Calculated properties

MACE-MPA-0 (machine-learned potential) predicts that CsLaO2 (space group P4mm) (remark: doubtful: it relaxed to a cell whose proportions differ from the given one's by over 8%) has a Hill shear modulus of 9.77 GPa, a Young's modulus (Voigt–Reuss–Hill average) of 26.22 GPa, an elastic constant C11 of 52.43 GPa, an elastic constant C12 of 49.81 GPa, an elastic constant C13 of 14.06 GPa and an elastic constant C33 of 26.31 GPa.

DFT-PBEsol predicts that HfNiGe (space group F-43m) (cell parameters taken from HfNiSn) has a Hill shear modulus of 64.32 GPa, a Young's modulus (Voigt–Reuss–Hill average) of 155.0 GPa, an elastic constant C11 of 164.5 GPa, an elastic constant C12 of 49.20 GPa and an elastic constant C44 of 69.18 GPa.

GFN1-xTB (tight binding) gives CSi5 (space group P3m1) a Hill shear modulus of 44.20 GPa, a Young's modulus (Voigt–Reuss–Hill average) of 114.3 GPa, an elastic constant C11 of 137.2 GPa, an elastic constant C12 of 69.83 GPa, an elastic constant C13 of 51.60 GPa and an elastic constant C33 of 215.3 GPa.

PET-MAD-S 1.6 (machine-learned potential) predicts that TaWAl6 (space group P4/mmm) has a Hill shear modulus of 89.80 GPa, a Young's modulus (Voigt–Reuss–Hill average) of 221.1 GPa, an elastic constant C11 of 220.7 GPa, an elastic constant C12 of 133.9 GPa, an elastic constant C13 of 52.68 GPa and an elastic constant C33 of 313.5 GPa.

SevenNet-0 (machine-learned potential) predicts that pyrite-type TiO2 (space group Pa-3) has a Hill shear modulus of 99.17 GPa, a Young's modulus (Voigt–Reuss–Hill average) of 260.6 GPa, an elastic constant C11 of 388.4 GPa, an elastic constant C12 of 155.4 GPa, an elastic constant C44 of 89.03 GPa and a Poisson's ratio (Hill) of 0.314. As measured, TiO2 (rutile, P42/mnm) has a shear modulus of 110 GPa (298 K), a Young's modulus of 283 GPa (ceramic) and a Poisson's ratio of 0.28.

PET-OMat-S (machine-learned potential) gives NaCrSSe (space group R3m) a Hill shear modulus of 31.12 GPa, a Young's modulus (Voigt–Reuss–Hill average) of 78.01 GPa, an elastic constant C11 of 113.7 GPa, an elastic constant C12 of 30.05 GPa, an elastic constant C13 of 28.87 GPa and an elastic constant C33 of 78.43 GPa.

PET-OMat-S (machine-learned potential) predicts that CrTe (space group Fm-3m) has a Hill shear modulus of 26.07 GPa, a Young's modulus (Voigt–Reuss–Hill average) of 68.27 GPa, an elastic constant C11 of 126.6 GPa, an elastic constant C12 of 26.23 GPa, an elastic constant C44 of 16.27 GPa and a Poisson's ratio (Hill) of 0.309.

MACE-MPA-0 (machine-learned potential) gives BaGaGeH (space group P3m1) a Hill shear modulus of 27.38 GPa, a Young's modulus (Voigt–Reuss–Hill average) of 66.73 GPa, an elastic constant C11 of 87.55 GPa, an elastic constant C12 of 23.86 GPa, an elastic constant C13 of 22.24 GPa and an elastic constant C33 of 53.51 GPa.